{"formula": "4H-SiC", "sg": "P63mc, no. 186", "case": "boron–gallium complex (B_C–Ga_Si), 4H polytype, charge -1, spin 1/2, on the hexagonal site of Si and the quasi-cubic site of C, about Cs symmetry, nucleus: Si with 3 C at 1.89 to 1.90 Å and 1 B at 1.91 Å, 1.91 Å from the atom with the most spin, mean of 2 alike", "xc": "PBEsol on HSE06 geometries", "remark": "the isotropic part lacks core polarization", "isotropic part of the ²⁹Si hyperfine tensor [MHz]": 11.8, "²⁹Si dipolar hyperfine coupling T (A∥ = a_iso + 2T) [MHz]": -2.09}